formula, symmetry, system, theory, remark, result
monoclinic HfO2, P21/c, "Sn on Hf's site next to Sr on Hf's site, charge -1, spin 1/2, about C1 symmetry, nucleus: Sn with 6 O at 1.99 to 2.14 Å, part of the defect, 2.78 Å from the atom with the most spin", r2SCAN on HSE06 geometries, this charge is never the stable one; the isotropic part lacks core polarization, Fermi contact term of the ¹¹⁹Sn hyperfine interaction 108 MHz; anisotropic ¹¹⁹Sn hyperfine coupling constant b (A∥ = a + 2b) 4.42 MHz
"hydroxylated α-cristobalite SiO2(101) (single silanols, 4.9 OH/nm²)", -, "reaction Si-O-H* + SiCl4 → Si-O-SiCl3* + HCl (next cycle's ligand exchange; following O-H* + SiCl4 → O-SiCl3* + HCl and then O-SiCl3* + H2O → O-SiCl2(OH)* + HCl and then O-SiCl2(OH)* + H2O → O-SiCl(OH)2* + HCl and then O-SiCl(OH)2* + H2O → O-Si(OH)3* + HCl; the grafted Si is bonded to one O of the surface), lateral cell size 1.63 nm²", r2SCAN+rVV10, -, equilibrium length of the product's newly created Si-O bond 1.60 Å; equilibrium length of the product's newly created H-O bond 0.96 Å